Simulation summary

formula; space group; case; theory; remark; result
RuSi; Pm-3m; dissolved Y, rich limits set by the pure elements or spontaneous vacancies, ignoring other compounds; RPBE on r2SCAN geometries; the same calculation in r2SCAN missed its lab check; "equilibrium activation energy for diffusion by the Si vacancy mechanism, relative to its most stable site (Ru-rich limit) 2.29 eV; activation energy for Si-vacancy-mediated diffusion at equilibrium under Si-rich conditions, referenced to the most stable site 2.76 eV"
IrSi; Pnma; dissolved Be, rich limits set by the pure elements or spontaneous vacancies, ignoring other compounds; r2SCAN; this method missed its lab check; "equilibrium activation energy for diffusion by the Si vacancy mechanism, relative to its most stable site (Ir-rich limit) 2.77 eV; activation energy for Si-vacancy-mediated diffusion at equilibrium under Si-rich conditions, referenced to the most stable site 5.83 eV"
NiSi2; Fm-3m; Cd impurity, rich limits from the elemental reference phases or the onset of spontaneous vacancy formation, neglecting secondary compound phases; r2SCAN; "this method missed its lab check; this route is in doubt"; "equilibrium activation energy for diffusion by the Si vacancy mechanism, relative to its most stable site (Ni-rich limit) 1.38 eV; activation energy for Si-vacancy-mediated diffusion at equilibrium under Si-rich conditions, referenced to the most stable site 1.55 eV"